Calculated properties

[PET-MAD-S 1.6+D3(BJ) (machine-learned potential)] Na₃Sc₂AlSb₃H₃ (#146): volume = 21.7 Å3/atom